Calculated properties

Formula; Space group; Case; observed; Method; Remark; Result
(100) RhHf5Sb2 surface; I4/mcm; t_film = 10.9 Å; -; SOGGA; -; theoretical electronic band gap 0.00 eV
(10-10) Bi2PtSr6 surface; P-62m; t_film = 22.9 Å; -; r2SCAN; -; electron work function 2.39 eV
Ga6InAs7; R3m; neutral vacant As site (site 6 of 7), supercell size: 42 atoms, reference: pure elements; -; r2SCAN+D3(BJ); doubtful; formation energy E_f 3.58 eV
Sr2FeReO6; I4/m; (100) surface, 8.3 Å film; -; r2SCAN+rVV10; doubtful; ionization potential (IP) 4.12 eV
CuIr2Zr; P4/mmm; neutral vacant Zr site, supercell size: 32 atoms, reference: pure elements; -; SevenNet-l3i5 (machine-learned potential); -; formation energy E_f 4.62 eV
α-ZrI2; P21/m; two-dimensional crystal, 1 monolayer; bulk ZrI2 (α (β-MoTe2 type), P21/m): band gap = 0.1 eV (approximate, electrical); HSE06+D3; -; theoretical electronic band gap 0.84 eV
Ti8Si2C3N; Cm; -; -; HSE06; -; enthalpy of formation -1.05 eV atom⁻¹
(11-20) Sn2InTe3 surface; P-3m1; t_film = 4.4 Å; -; HSE06; -; electron work function 4.12 eV
(010) RhMo2Ta3 surface; Cmmm; t_film = 13.4 Å; -; PBEsol; -; average DOS within approximately ±0.2 eV of the Fermi level 0.850 states/eV per atom
TaNb2Se3; R32; -; -; MS-PBEl; -; average DOS within approximately ±0.4 eV of the Fermi level 0.673 states/eV per atom
Ag3AuSn2S4Te2; P1; -; -; r2SCAN; doubtful: it includes the strain energy of another functional's geometry; mixing enthalpy with respect to Cmc21 Ag2SnS2Te and Cmc21 Au2SnS2Te 8.968 meV per atom
Ca2AgZn2P3; P63/mmc; neutral Ag vacancy, 48-atom cell; -; r2SCAN; -; theoretical E_LUMO − E_HOMO 0.000 eV
Ni2RhTa; P4/mmm; -; -; HSE06; -; theoretical electronic band gap 0.00 eV
(010) AgOF surface; C2/m; t_film = 9.6 Å; -; r2SCAN-L; -; theoretical electronic band gap 0.25 eV
L12 Fe3Ni; Pm-3m; (111) surface, 4.0 Å film; -; PBEsol; -; "average DOS within approximately ±0.2 eV of the Fermi level 1.129 states/eV per atom; spin polarization P close to the Fermi level -72.41 %; maximum atom-resolved spin moment 2.675 μB"
Cr3C2; Cmcm; substitutional N impurity at the C site (6-fold site), 1 in every 12 substituted; -; BEEF-vdW; -; average DOS within approximately ±0.4 eV of the Fermi level 0.800 states/eV per atom